Calculated properties

HSE06 hybrid DFT gives Al on Ga's site next to interstitial F in wurtzite GaN (P63mc) (charge 0, spin 1/2, about Cs symmetry, nucleus: Ga with 4 N at 1.94 to 1.95 Å, 1.94 Å from the atom with the most spin, mean of 2 alike) (remark: this charge is never the stable one) a nuclear quadrupole coupling constant (NQCC) of gallium-69 of 18.6 MHz, an EFG asymmetry parameter η of 0.77, a net spin within the atom's Voronoi cell of -0.006 electrons, an integrated s spin density inside the atomic PAW sphere of -0.004 electrons, a p-projected spin magnetization within the atom's PAW sphere of -0.009 electrons and a Nd↑ − Nd↓ in the atom's PAW sphere of 0.003 electrons.